Computed values

Within RPBE-D3//r²SCAN+rVV10, hexafluorobutadiene adsorbed on Si(111), with one CH3 on each top Si atom (coverage 0.87 per nm², intact) (remark: not checked against measurements) is found to have an energy of adsorption, negative when adsorption is favorable of -0.24 eV.

A Ti_Mo center in 2H-MoTe2 in P6_3/mmc, No. 194 was studied in DD-RSH-CAM (remark: less sure for a partly filled d or f shell; this method missed its lab check), where its acceptor level (0/−) above Ev equals 0.34 eV, its acceptor level (0/−) below Ec equals 0.80 eV, its double acceptor level (−/2−) above Ev equals 0.69 eV and its double acceptor level (−/2−) below Ec equals 0.45 eV.

Mg_Al at the (112)[1-10] symmetric tilt grain boundary in θ-CuAl2 (most stable site, one solute atom per 0.83 nm²) was studied in r²SCAN, where its shortest Mg-Cu distance from the solute equals 2.63 angstrom, its shortest Mg-Al distance from the solute equals 2.76 angstrom and its Voronoi atomic volume of segregated Mg equals 16.7 Å^3.

Within rev-vdW-DF2, the reaction 4 RuSi(s) + Si2H6(g) → 2 Ru2Si3(s) + 3 H2(g) (remark: not checked against measurements) is found to have a ΔE_elec of reaction of -1.76 eV, a Gibbs free energy of reaction at 200 °C and 1 bar partial pressure of each gas of -2.68 eV, a Gibbs free energy of reaction at 300 °C and 1 bar partial pressure of each gas of -2.86 eV and a Gibbs free energy of reaction at 400 °C and 1 bar partial pressure of each gas of -3.03 eV.

gaseous GaH2(OH) (name: dihydrido(hydroxo)gallium) was studied in ωB97M-V without VV10//ωB97X-D3(BJ), where its permanent electric dipole moment equals 1.52 D.

adsorbed CHOH on Rh(111) with preadsorbed Cl at 6.0 atoms/nm² (1.01 nm² cell) was studied in rev-vdW-DF2, where its shortest C–Rh bond length between adsorbate and surface equals 1.88 angstrom, its r(C–H) within the adsorbate equals 1.10 angstrom, its r(C–O) within the adsorbate equals 1.31 angstrom and its r(O–H) within the adsorbate equals 0.99 angstrom.

The etch step (*O)3SiCl + HF(g) + H2O(g) → (*O)3SiF + HCl(g) + H2O(g) (HF replacing Cl, with H2O as the proton's relay) on α-cristobalite SiO2(101) with 4.9 Cl per nm² (1.63 nm² cell) was studied in r²SCAN+rVV10, where its calculated gap between the highest occupied and lowest unoccupied levels of the thin slab before reaction, including surface states equals 6.80 eV, its calculated thin-slab energy gap at the reaction saddle point, taking surface states into account equals 6.37 eV and its calculated band gap Eg of the thin slab after reaction (surface states included, any gas-phase product removed) equals 6.79 eV.

The reaction [C5H5N]* + Ru(PhEt)(Et-chd) → [C5H5N]Ru(PhEt)* + Et-chd (Ru(PhEt)(Et-chd) = (1-ethyl-1,4-cyclohexadiene)(ethylbenzene)ruthenium) at a full inhibitor layer of pyridine (bound by pyridine → pyridine*; 2.5 per nm²), less one molecule per cell, on bare (0001) face of ruthenium (1.57 nm² cell, gas at 10 Pa) was studied in transition-state theory on r²SCAN+rVV10 (remark: not checked against measurements; from a constrained structure, not a true saddle; with estimated vibrations), where its log10(A / s⁻¹) for the reaction from the adsorbed state at 250 °C equals 13.1 and its common logarithm of the forward reaction rate coefficient (per second, from the adsorbed state) at 250 °C equals -10.7.

Within r²SCAN, one excess Rb atom in hydrogenated a-SiCN at 39 at.% H (charge +1, mean over cells' lowest sites) (remark: this method missed its lab check; the glass is a bond-switching model) is found to have a NN distance around Rb of 2.71 angstrom.

Within HSE06, an I_Te center in zinc blende ZnTe (remark: spin-orbit coupling matters here, and is left out; this method missed its lab check) is found to have a transition level (+/−) above Ev of 2.19 eV and a transition level (+/−) below Ec of 0.13 eV.

A C atom (bonded to 3 H and C; one of 3 alike) of intact adsorbed GaEt3 on amorphous InGaZnO4 with 6.9 OH groups/nm² (coverage 0.86 per nm²) was studied in r²SCAN ΔSCF on r²SCAN+rVV10 geometries (remark: its lab check passed, but had no case like this; one small patch, and a learned potential made the glass; the surface is metastable, as it has a lower form), where its C 1s XPS binding energy referred to the vacuum level of the surface before adsorption and calibrated to a single measured peak equals 289.22 eV.

A H_i center in theta-Al2O3 in C2/m, No. 12 (in the lowest form on its migration path) was studied in HSE06 (remark: not checked against measurements), where its lowest eigenvalue of the elastic dipole tensor in charge state +1, with the Fermi level at the VBM (positive for lattice expansion) equals -0.8 eV, its second-largest principal value of the elastic dipole tensor Pij at q = +1 with the Fermi level at the valence band edge (positive sign for expansion) equals 3.5 eV and its maximum eigenvalue of the elastic dipole tensor Pij for q = +1 and EF = E_VBM (positive = expansive) equals 6.2 eV.

Within r²SCAN, the asymmetric 107° grain boundary (3 1 -7)/(-1 -5 7) in C54 TiSi2 (with a the shortest axis and c the longest) is found to have an excess volume per unit area of 0.20 angstrom, a smallest distance between two Si atoms of 2.30 angstrom, a minimum Si-Ti distance of 2.47 angstrom and a smallest distance between two Ti atoms of 2.76 angstrom.

the Ti_Al defect 2.2 Å beneath the Al/Rh-terminated (110) surface of RhAl was studied in RPBE on rescaled rev-vdW-DF2 geometries (remark: the same calculation in rev-vdW-DF2 missed its lab check on pure metals), where its energy to replace one aluminum atom with titanium using the elemental solids as reservoirs equals 0.16 eV and its ΔE_seg (this site minus the equivalent site at 4.3 Å depth) equals -0.21 eV.

Within HSE06 on r²SCAN geometries, a Ga atom (bonded to 4 O at 1.79 to 1.95 Å) in amorphous ternary oxide containing gallium and zinc in a mole ratio of 1 to 5 (defect-free, quenched sample 2) (remark: such values missed their lab check; a learned potential made the glass) is found to have a NQCC C_Q for Ga-71 of 30.9 MHz.

Within PBEsol on r²SCAN+rVV10 geometries, NaTaO3 perovskite ((001) film at -3% biaxial strain, space group Pna21, pseudocubic axes a ≤ b) (remark: not checked against measurements) is found to have a mean Born effective charge Z*aa of Na of 1.05 e, an average Born dynamical charge of Na along b of 1.05 e, a mean Na Born charge Z* parallel to the c axis of 1.07 e, a mean Born effective charge Z*aa of Ta of 8.13 e, an average Born dynamical charge of Ta along b of 8.13 e and a mean Ta Born charge Z* parallel to the c axis of 7.86 e.

Within HSE06 ΔSCF, a Ga atom (bonded to 1 H at 1.88 Å and 4 N at 1.97 to 2.00 Å; bonded to the added H; 4.0 Å into the GaN from the interface at the N face (000-1) of GaN) at interstitial H (charge -1; 4.6 Å into the GaN from the interface at the N face (000-1) of GaN) in a stack of GaN with SiO2 films on its polar faces (remark: atoms' shifts narrowly missed their lab check; one small model of the interface) is found to have a Ga 2p BE shift vs. the same atom without the defect of -0.66 eV.

Within ωB97M-V//ωB97X-D3(BJ), dissociative ionization of gas-phase RhF(CO)2 by electron impact to give Rh(CO)2⁺ + F + 2e⁻ (remark: not checked against measurements; a ground state's spin is unsure) is found to have an Eth (thermochemical, 0 K) of 12.04 eV.

Within r²SCAN+rVV10, polar Pca2₁ HfO2 with cation-site fractions of 6.25% La and 3.12% Mo (stress-free, one quasi-random Hf29La2MoO64 cell, uniform polarization reversal with the polar and spacer layers swapping roles) (remark: another path to the same state is lower) is found to have a volume per cation site (TS) of 35.81 Å^3 and a calculated VBM–CBM gap (at the transition state) of 2.6 eV.

Within r²SCAN+rVV10, the reaction MoCl5 → MoCl4* + Cl* on amorphous HfO2 with 6.7 OH/nm² (1.19 nm² cell) (remark: this method missed its lab check on barriers; includes a rearrangement of the surface; one patch of a glass that a learned potential made; other bonds change too) is found to have a reaction barrier from the adsorbed state of 0.35 eV.

the gas-phase oxidative addition Ru(CO)3 + NH3 → RuH(NH2)(CO)3 was studied in CCSD(T)//ωB97X-D3(BJ) (remark: the same calculation in ωB97M-V missed its lab check on transition metals' reaction enthalpies), where its enthalpy change of the reaction at 298 K equals -126.0 kJ mol⁻¹.

gaseous MoF5 (name: molybdenum pentafluoride) was studied in binary-encounter-Bethe (BEB) theory on Hartree-Fock orbitals with an ωB97M-V threshold (remark: not checked against measurements; Hartree-Fock's electronic state may differ from DFT's), where its electron collisional ionisation rate coefficient in a Maxwellian plasma with kT_e = 2 eV equals 2.4e-17 m³/s, its electron collisional ionisation rate coefficient in a Maxwellian plasma with kT_e = 3 eV equals 2.7e-16 m³/s, its electron collisional ionisation rate coefficient in a Maxwellian plasma with kT_e = 5 eV equals 3e-15 m³/s and its electron collisional ionisation rate coefficient in a Maxwellian plasma with kT_e = 10 eV equals 2.7e-14 m³/s.

the reaction BH2OC(CF3)(CHC(CF3)(O))* → BHOC(CF3)(CHC(CF3)(O))* + H* on Ir(111) was studied in rev-vdW-DF2 (remark: the saddle has no imaginary mode on a rigid slab; the barrier may be too low, as DFT didn't follow the whole path; the barrier may be far too high, as the path may not begin at the reactant's lowest pose), where its breaking B-H bond distance at the TS equals 1.61 angstrom, its q_ads(TS), net Bader charge equals -0.84 e and its ΔZPE‡ (forward) equals -0.04 eV.

gaseous Pd(OH) (name: hydroxopalladium) was studied in ωB97X-D3(BJ), where its harmonic frequency 1 of 3 (lowest to highest) equals 553 cm^-1, its harmonic frequency 2 of 3 (lowest to highest) equals 802 cm^-1 and its harmonic frequency 3 of 3 (lowest to highest) equals 3860 cm^-1.

the Sb_Co defect 3.0 Å beneath the Co/Si-terminated (100) surface of CoSi was studied in rev-vdW-DF2 (remark: this method missed its lab check on pure metals; run without spin, though it may be magnetic; metastable, as a structure with a displaced host atom lies over 1 eV lower; reference state: metastable, as a structure with a displaced host atom lies over 1 eV lower), where its ΔE_seg (this site minus the equivalent site at 4.3 Å depth) equals -0.87 eV.

A Pt_In center in ZB InAs (with the pure elements as reservoirs) was studied in HSE06 (remark: a hybrid suits this metal reservoir poorly; not checked against measurements), where its formation energy ΔEf with the Fermi level at the center of the bandgap equals 1.76 eV, its ground-state defect charge for EF − EV = Eg/2 equals 1 e, its formation energy at the VBM for charge state +1 equals 1.54 eV and its formation energy at the VBM for charge state 0 equals 1.80 eV.

Within r²SCAN, a Br_i center in zinc blende Si0.5Ge0.5 (an ordered alloy, in the lowest form on its migration path) (remark: a rival form or path lies close; not checked against measurements) is found to have a lowest eigenvalue of the elastic dipole tensor in charge state +1, with the Fermi level at the VBM (positive for lattice expansion) of 6.1 eV, a second-largest principal value of the elastic dipole tensor Pij at q = +1 with the Fermi level at the valence band edge (positive sign for expansion) of 8.4 eV and a maximum eigenvalue of the elastic dipole tensor Pij for q = +1 and EF = E_VBM (positive = expansive) of 31.0 eV.

hexagonal ReB2 in P6_3/mmc, No. 194 was studied in HSE06 (remark: not checked against measurements), where its (ρ₀λ)_a, constant mean free path equals 18.6 ×10⁻¹⁶ Ω m², its resistivity–mean free path product for transport along c, constant-λ approximation equals 6.65 ×10⁻¹⁶ Ω m² and its product of bulk resistivity and electron mean free path, averaged over current directions, with constant mean free path equals 11.6 ×10⁻¹⁶ Ω m².

Within HSE06, Ga-substituted wurtzite AlN (66.7% cation-site substitution) (stress-free, one quasi-random Ga32Al16N48 cell) (remark: the same calculation in r2SCAN+rVV10 missed its lab check) is found to have a high-frequency dielectric constant perpendicular to the c axis of 4.74 and an ε∞ parallel to c of 4.88.

Within r²SCAN+rVV10, a substrate-free Hf0.5Zr0.5O2 film 8 cation layers thick, cut parallel to the (111) plane of the monoclinic P21/c crystal (Hf and Zr in alternate planes, bare) (remark: this method missed its lab check) is found to have a cation layer 1–2 spacing change vs. bulk (layer 1 at surface, avg. of both sides) of -0.2 %, a cation layer 2–3 spacing change vs. bulk (layer 1 at surface, avg. of both sides) of 0.2 %, a cation layer 3–4 spacing change vs. bulk (layer 1 at surface, avg. of both sides) of 0.2 % and a cation layer 4–5 spacing change vs. bulk (layer 1 at surface, avg. of both sides) of 0.1 %.

Within LAK, interstitial oxygen in a monoclinic HfO2(010) stack between TiN(001) electrodes, enriched by 3.7 O per nm² (2.3 Å inside the electrode from interface 1, 9.4×10¹³ per cm²) (remark: one site in one model; the defect moves or rebonds away from this site) is found to have a Bader partial charge of O of -1.41 e.

Lu-substituted wurtzite AlN (33.3% cation-site substitution) (stress-free, one quasi-random Al32Lu16N48 cell) was studied in r²SCAN+rVV10, where its static dielectric constant perpendicular to c at fixed strain equals 9.28 and its ε33^S (static) equals 12.13.